Simulation summary

orthorhombic Cu5Rb3Se5 (No. 20) (wavelength: 2480, thickness: 10) was studied in PBEsol, for the best-conducting or the mean polarisation, where its energy of the lowest-lying plasmon mode for the most conducting or the mean polarization equals 1.81 eV.
Within hybrid DFT (HSE06), zinc-blende beryllium polonide is found to have a calculated band gap of 2.2 eV.
Within DFT (r2SCAN), BaSrGe (Pnma) is found to have a net spin moment of 0.0 Bohr magnetons per atom.
Within r2SCAN+rVV10, rhombohedral Ag3Cd5Ga9Te20 (No. 146) is found to have a net spin moment of 0.0 Bohr magnetons per atom.
The (10-11) surface of Sc8C3P4 (R-3m) was studied in DFT (r2SCAN), where its specific surface energy equals 1.1 J/m^2.
Within hybrid DFT (HSE06), LaCu2O4 (C2/c) (remark: without scattering by spins) is found to have a BTE-calculated a-axis lattice thermal conductivity κ_L at T = 300 K at the HSE06 level of 10.69 W/m·K, a lattice thermal conductivity κ_b at 300 K from HSE06 BTE calculations of 13.42 W/m·K, a c-axis κ_l at T = 300 K obtained by solving the BTE at the HSE06 level of 10.63 W/m·K, a HSE06-BTE average κ_lat at 300 K with no isotope scattering of 11.46 W/m·K and a largest principal value of the lattice thermal conductivity tensor at 300 K (HSE06, phonon BTE) of 13.42 W/m·K.
hexagonal C3STi4 (No. 194) was studied in DFT (r2SCAN), where its net spin moment equals 0.0 Bohr magnetons per atom.
orthorhombic AlF4In (No. 74) was studied in DFT (r2SCAN), where its ΔE_f equals -3.2 eV per atom.
When SnTe (Fm-3m) is measured, the thermal conductivity is 9.1 W/(m K) (300 K). Within r2SCAN+rVV10, orthorhombic tin telluride (No. 62) (temperature: 300) is found to have a maximum directional lattice thermal conductivity at 300 K from the Boltzmann transport equation with r2SCAN of 2.11 W/m·K, a κ_L (avg., isotopically pure, 300 K, r2SCAN-BTE) of 1.40 W/m·K, a τ_4ph⁻¹/τ_tot⁻¹ for heat-carrying modes (r2SCAN-BTE, T = 300 K) of 24.0 %, a thermal-conductivity-weighted median phonon mean free path at 300 K from r2SCAN BTE calculations of 9.8 nm, a κ_lat along the a axis at 300 K from the phonon Boltzmann equation in r2SCAN of 0.68 W/m·K and a κ_ph(300 K) parallel to b from the Peierls–Boltzmann equation at the r²SCAN level of 2.11 W/m·K.
cubic Be4ErIr (No. 216) was studied in DFT (r2SCAN), where its ΔE_f equals -0.5 eV per atom.
cubic FTbTe (No. 198) was studied in DFT (r2SCAN), where its ΔE_f equals -2.9 eV per atom.
Within DFT (r2SCAN), a cubic Pb3Sc(110) slab (No. 221) is found to have a specific surface energy of 0.3 J/m^2.
Within DFT (r2SCAN), rhombohedral InRu5Sc4 (No. 166) is found to have a calculated band gap of 0.0 eV.
Within r2SCAN+U, orthorhombic Cu3Ga2O6V (No. 63) (remark: the magnetic order is undecided) is found to have a largest site-resolved magnetic moment of 1.55 Bohr magnetons, a net magnetization of 0.17 T and an energy gain of the FM state over the most stable alternative spin configuration of 0.0 meV per magnetic atom.
monoclinic Ca4N9Ta3Ti2 (No. 10) was studied in DFT (r2SCAN), where its G-modulus equals 157 GPa and its Young's modulus equals 378 GPa.
Within r2SCAN+rVV10, monoclinic AlCuSeTe (No. 9) is found to have a net spin moment of 0.0 Bohr magnetons per atom.
orthorhombic Cs2Se3V (No. 63) (temperature: 300) was studied in Boltzmann equation in r2SCAN (remark: without scattering by spins), where its lattice thermal conductivity (κ_xx + κ_yy + κ_zz)/3 at 300 K in r2SCAN equals 0.59 W/m·K, its minimum over directions of the lattice thermal conductivity κ_l at 300 K from r2SCAN Boltzmann transport equals 0.33 W/m·K and its ratio of κ_L in the most conductive direction to that in the least conductive at 300 K (Boltzmann transport, r²SCAN) equals 3.32.
an orthorhombic perovskite barium cerate(100) slab (No. 62) was studied in DFT (r2SCAN), where its specific surface energy equals 0.9 J/m^2.
Within r2SCAN+U, orthorhombic AlF5Fe (No. 71) is found to have a G-modulus of 34 GPa and a Young's modulus of 93 GPa.
trigonal F11H4O15Tm15 (No. 156) was studied in hybrid DFT (HSE06) (remark: 4f levels left out), where its calculated direct gap E_g^dir equals 5.63 eV and its calculated band gap including spin-orbit coupling equals 5.34 eV.
Within Boltzmann equation in PET-MAD, on a structure that the potential relaxed and DFT didn't, rhombohedral As6PdSi12 (No. 148) (temperature: 300) is found to have an avg. phonon linewidth/frequency (300 K, BTE, ML potential) of 10.32 %.
Within hybrid DFT (HSE06), monoclinic B2GeO12Sc2Zr2 (No. 5) is found to have a calculated direct gap E_g^dir of 5.31 eV and a calculated band gap including spin-orbit coupling of 5.14 eV.
orthorhombic InO3Sb (No. 62) was studied in r2SCANh, where its ΔE_f equals -1.5 eV per atom.
Within Boltzmann equation in the hybrid HSE06, tetragonal Mn2N4WZn (No. 111) (temperature: 300) (remark: without scattering by spins) is found to have a directionally averaged HSE06 κ_L at 300 K of 33.0 W/m·K, a lowest directional lattice thermal conductivity at 300 K from the Boltzmann transport equation with HSE06 of 32.40 W/m·K and a ratio of maximum to minimum directional lattice thermal conductivity at 300 K from the Boltzmann transport equation with HSE06 of 1.03.